First-principles data

1. M'-yttrium tantalate (010) surface (space group P2/c, #13), film thickness 11.1 Å: GGA-PBEsol (remark: doubtful: it includes the strain energy of another functional's geometry) surface energy 0.75 J/m2
2. Pb₈SSe₃Te₄ (space group C2/m, #12), neutral S on the Se site (SSe) (site 1 of 2), pure-element reservoirs, 32-atom supercell: GGA-PBE (remark: doubtful: it includes the strain energy of another functional's geometry) formation energy -0.01 eV